Calculated properties

heavily lutetium-doped ZnO (P63mc, 6.25% of the zinc replaced, 2.6×10²¹ dopant atoms/cm³), non-SOC calculation, ordered array of neutral impurities, host at its undoped r2SCAN lattice constants / LAK on r²SCAN geometries (remark: not checked against measurements) / dopant scattering strength for electrons 1.05 eV from the band edge at scattering vector 0.60 Å⁻¹, as rms matrix element times cell volume: 22 eV Å³
SeO2⁻ + Cl dissociation channel of electron attachment to an isolated SeO2Cl molecule / CCSD(T)//ωB97X-D3(BJ) (remark: not checked against measurements) / 0 K thermochemical threshold energy: -1.34 eV
In-Ga-Zn oxide (amorphous, 1:2:1 metal atomic ratio), O atom (of a hydroxyl; neighbours Ga at 1.89 Å (which has 4 O), Ga at 2.19 Å (5 O); H at 0.999 Å; 1.0 Å from the defect) at an O vacancy holding two H (charge +2; as one H on metal and a hydroxyl; the missing O was bonded to 1 In, 2 Ga and 1 Zn; nearest metals Ga at 1.7 Å, Ga at 2.2 Å, In at 2.4 Å, Zn at 2.5 Å and Zn at 3.6 Å) / LAK ΔSCF on r²SCAN geometries (remark: a learned potential made the glass; without the cell's charged background, about 0.2 eV higher per unit of positive charge) / core-electron binding energy shift ΔCEBE of O 1s from the O mean in the defect-free film: 0.98 eV
gas-phase DI channel e⁻ + NiO(OH) → 2e⁻ + Ni(OH)⁺ + O / r²SCAN-D4//ωB97X-D3(BJ) (remark: not checked against measurements) / 0 K thermochemical threshold energy: 12.71 eV
amorphous InGaZnO4 with 6.9 OH per nm², Ta atom (bonded to 5 N, and to O of the surface) of intact adsorbed Ta(NMe2)5, coverage 0.86 per nm² / r²SCAN+rVV10 (remark: one small patch, and a learned potential made the glass; the surface is metastable, as it has a lower form; at best metastable, as a reacted form is lower) / length of the shortest tantalum–nitrogen bond: 2.00 angstrom / longest Ta–N bond: 2.35 angstrom / d(Ta–O_surf): 2.11 angstrom / vertical offset Δz from the highest non-H atom of the pre-adsorption surface: 1.6 angstrom
AlSb (aluminum antimonide), interstitial chromium atom (Cr_i) / DD-RSH-CAM (remark: a lower state may be missing; the guest may have taken a host atom's site; a charge may not be stable; this method missed its lab check) / lowest thermodynamically stable charge state: -1 e
SiMe4 adsorbed on Ge(100)-(2×1), with one H on each dimer atom, adsorbed without dissociation, 0.78/nm² / r²SCAN+rVV10 / min. nonbonded d(H···H), adsorbate-surface: 2.34 angstrom
Cu2ScSi2 (space group I4/mmm, No. 139) / RPBE + Boltzmann transport (remark: the same calculation in r2SCAN missed its lab check) / electron-phonon resistivity at 673 K along [100]: 25.9 μΩ·cm / phonon-limited electrical resistivity along c at 673 K: 28.5 μΩ·cm / direction-averaged phonon-limited resistivity at 673 K: 26.7 μΩ·cm
SiO2 on (001)-oriented Si (structure model 4), Si dangling bond (backed by three Si, a centre of the Pb family) near the interface, d_int = 1.3 Å (in Si, from interface #1) / HSE06 (remark: one site in one model) / total spin moment in charge state +1: 0.00 Bohr magnetons / shortest bond length of the Si atom, to Si, charge state +1: 2.306 angstrom / IAO charge of the Si atom, charge state +1: 0.15 e
Si3N4 (amorphous, 4.3 NH2 + 4.3 NH per nm²), surface Si atom (bonded to 3 N, and to O of the adsorbate; 2.2 Å below the adsorbate-free surface's top heavy atom) beside reacted MeCHO (inserted into a surface Si-N bond), at a coverage of 0.86/nm² / r²SCAN on r²SCAN+rVV10 geometries (remark: one small patch, and a learned potential made the glass; the surface is metastable, as it has a lower form; other products may be lower) / Bader charge on Si in the ground state: 3.11 e / QTAIM charge of Si in the presence of the core hole, including the hole's charge: 3.13 e
gaseous POF2, name: difluorooxophosphorus / binary-encounter-Bethe (BEB) theory on Hartree-Fock orbitals with an ωB97M-V threshold (remark: not checked against measurements) / total electron ionization (EI) cross-section maximum: 5.41 Å² / electron energy at the peak of the ionisation cross section: 109 eV
the reaction CH3NH2* → CH2NH2* + H* on W(110) / harmonic transition-state theory on optB88-vdW//rev-vdW-DF2 (remark: the same calculation in rev-vdW-DF2 missed its lab check on barriers) / 200 °C forward rate constant, log10(k/s⁻¹): 5.2 / 300 °C forward rate constant, log10(k/s⁻¹): 6.4 / 400 °C forward rate constant, log10(k/s⁻¹): 7.2 / base-10 logarithm of the per-site reverse rate constant in s⁻¹ at 300 °C and unit coverages: 1.7 / log10 of the reactive sticking probability at 300 °C: 0.0
Si(100)-2×1 fully covered by H–Si–Si–OH dimers with the same orientation along the row, reaction O-H* + HfCl4 → O-HfCl3* + HCl, 1.18 nm² slab cell, gas phase at 10 Pa / transition-state theory on r²SCAN+rVV10 (remark: this method missed its lab check on sticking probabilities) / log10 of the net rate per site in s⁻¹ at 150 °C, for this reaction in the absence of competing ones: 4.1 / log10 of the net rate per site in s⁻¹ at 250 °C, for this reaction in the absence of competing ones: 4.0 / log10 of the net rate per site in s⁻¹ at 350 °C, for this reaction in the absence of competing ones: 3.5 / log10 of the net rate per site in s⁻¹ at 450 °C, for this reaction in the absence of competing ones: 2.9
regular Ga-O bond near the a-Al2O3/a-InGa3Zn2O8 interface, 0.9 Å into the amorphous InGa3Zn2O8 from interface 2, total charge 0, reaction: Ga-O + H2O → Ga-OH + H-O / HISS (remark: one path at one site in one model; not checked against measurements) / transition-state energy relative to the isolated neutral site and gas-phase H2O: 1.11 eV / E_FS relative to neutral site + H2O(g): 0.23 eV
CuAl2 (copper dialuminide) (space group I4/mcm, No. 140), platinum substituting for copper (PtCu), rich conditions defined by equilibrium with the elemental solids or by vacancy formation energies falling to zero, other intermetallic or compound phases disregarded / PBEsol on r²SCAN geometries (remark: not checked against measurements) / Pt impurity formation energy in the Cu-rich limit, referenced to bulk Pt: -1.67 eV / Pt impurity formation energy in the Al-rich limit, referenced to bulk Pt: -2.19 eV
monoclinic HfO2 (space group P21/c), interstitial Hf, net spin 1 μB at charge +1 and 0 μB at charge 0, in a metastable form at charge 0 / r2SCAN (remark: such values missed their lab check) / energy released on relaxing charge state +1 from the equilibrium geometry of charge state 0 to its own: 0.77 eV / energy released on relaxing charge state 0 from the equilibrium geometry of charge state +1 to its own: 0.70 eV
elementary step H2O* + Cl* → HCl* + OH* on Mo(111) / r²SCAN+rVV10//rev-vdW-DF2 (remark: the same calculation in rev-vdW-DF2 missed its lab check; freeing the products takes more than this barrier; a lower minimum lies just before the saddle; only an estimate, as no saddle converged; a reactant or product has no intact minimum) / activation energy relative to the separately adsorbed reactants: 1.64 eV
clean Cu(111), ordered monolayer of the alkyne C12H5F17 (R-C≡CH → RCC* + ½ H2, R = 1H,1H,2H,2H-perfluorodecyl), 2.6 × 10¹⁴ molecules/cm², 1 per cell / rev-vdW-DF2 (remark: this kind of calculation missed its lab check; such tilts were far too large) / tilt angle of the tails relative to the surface normal: 49 °
GaN (gallium nitride), gallium-on-nitrogen antisite defect (GaN), total magnetization (μB): 1 for q = +3, 2 for q = +2, metastable minimum for q = +2 / HSE06 (remark: one charge is never the lowest (negative U); such energies were too low in their lab check) / vertical optical emission energy, conduction band to defect, charge +3 before capture: 0.74 eV / E_abs for electron photoemission to the conduction band from q = +2 (vertical): 3.00 eV / vertical emission energy for radiative capture of a hole by the defect in charge state +2: 0.21 eV / vertical valence-band-to-defect transition energy, initial charge +3: 2.48 eV
Si0.5Ge0.5(100)-(2×1), with one Cl on each dimer atom, etch step (*Si)2GeCl2 + Cl2(g) → (*Si)GeCl3 + *SiCl (Cl2 breaking the Ge-Si back bond; once the site has reacted with 1 Cl2), site with one Ge atom initially bonded to two Cl (2.14, 2.24 Å) and two Si (2.37, 2.46 Å), 1.22 nm² surface cell / HSE06-D3(BJ)//r²SCAN+rVV10 with a CCSD(T) cluster correction (remark: not checked against measurements; includes the strain of a crowded layer; one random arrangement of the alloy) / reactant adsorption energy before reaction (negative means binding): -0.21 eV / energy of reaction, separated reactants to product: -2.38 eV
NiAs-type lanthanum monoiodide, r2SCAN-optimized geometry / PBEsol (remark: the structure isn't fully relaxed; without dispersion, so weakly bound layers or chains may lie too far apart) / specific Sharvin conductance, (0001) plane: 0.147 ×10¹⁵ S/m² / specific Sharvin conductance, (10-10) plane: 0.272 ×10¹⁵ S/m² / specific Sharvin conductance, (11-20) plane: 0.278 ×10¹⁵ S/m² / specific Sharvin conductance, (10-11) plane: 0.263 ×10¹⁵ S/m²
polar orthorhombic (Pca21) HfO2 with Al on 6.25% of the cation sites, compensating vacancies on 1.56% of the O sites and uncompensated vacancies on 1.56% of the O sites, stress-free, one quasi-random Hf30Al2O62 cell / HSE06 (remark: not checked against measurements) / a-axis length: 5.231 angstrom / b-axis lattice constant: 5.008 angstrom / c lattice parameter: 5.038 angstrom
InP (indium phosphide), interstitial ruthenium atom (Ru_i), under the most favourable growth conditions for the dopant, Δμ_Ru = -0.78 eV relative to the elemental phase / r²SCAN+rVV10 with HSE06 band edges (remark: a lower state may be missing; the defect may not keep this charge in a larger cell; an unsure finite-size correction; not checked against measurements) / E_f(q = +3, E_F = E_VBM): 2.96 eV
Au2Y (space group I4/mmm, No. 139) / r2SCAN (remark: not checked against measurements) / fraction of the Fermi surface area on open sheets: 100 %